Within RPBE//rev-vdW-DF2, SiH₃CH₃* dissociation to CH₃* and SiH₃* on the Si-terminated NiSi₂(111) surface at a precoverage of 9.5 Cl nm⁻² (1.15 nm² of surface per periodic cell) (remark: the barrier may be too high, as the path starts above the reactants' lowest state; the surface itself rearranges; the layer rearranges into a higher form than its reference, and a lower one may exist) is found to have an energy of the transition state relative to the gas-phase reactant of 4.46 eV and an energy of the transition state less that on the clean surface, both relative to the gas of 2.49 eV.
Within G0W0@ωB97X-D3(BJ)//ωB97X-D3(BJ), gaseous SiF2(OMe) (name: difluoro(methoxo)silicon) (remark: not checked against measurements) is found to have a binding energy of occupied level 13 (counted from the highest, with levels of like energy grouped) of 17.8 eV, a binding energy of occupied level 14 (counted from the highest, with levels of like energy grouped) of 19.5 eV, a binding energy of occupied level 15 (counted from the highest, with levels of like energy grouped) of 23.5 eV, a binding energy of occupied level 16 (counted from the highest, with levels of like energy grouped) of 32.1 eV and a binding energy of occupied level 17 (counted from the highest, with levels of like energy grouped) of 37.5 eV.
NaCl-type AlN with 8.33% Sr and 8.33% Si substitution on the cation sublattice (unstressed, disorder represented by a single Al₄₀Sr₄Si₄N₄₈ quasirandom cell) was studied in HSE06 on r²SCAN+rVV10 geometries (remark: the same calculation in r2SCAN+rVV10 missed its lab check), where its energy relative to the wurtzite phase equals 449.6 meV per formula unit.
CH₃NH* → CH₃* + NH* on D0₂₃ ZrAl₃(110) (Al-terminated) was studied in RPBE//rev-vdW-DF2 (remark: not checked against measurements), where its reaction energy (each species adsorbed separately) equals -0.12 eV.